DFT results

Formula & Symmetry & Functional & Formation energy per atom [eV per atom] \\
\hline
K2Na3Mg2P2 & I4/mmm & r²SCAN+rVV10 & -0.5 \\
tetragonal Ba$_2$NbO$_2$F$_4$ & I4/mmm & GGA-PBEsol & -3.4 \\
hexagonal gold tin antimonide (AuSnSb) & P6$_3$/mmc & GGA-PBEsol & 0.0 \\
tetragonal lithium rhodium phosphide (Li$_2$RhP$_2$) & P4/mbm & r²SCAN & -0.9 \\
triclinic scandium zirconium oxide (Sc$_2$Zr$_3$O$_9$) & P-1 & r²SCAN & -3.7 \\
tetragonal sodium copper sulfide (NaCu$_2$S$_2$) & I4/mmm & r²SCAN & -0.6 \\
hexagonal magnesium aluminum boride (Mg$_2$AlB$_6$) & P6/mmm & r²SCAN & -0.2 \\
cubic barium iridium silicide (BaIrSi) & P2$_1$3 & r²SCAN & -0.8 \\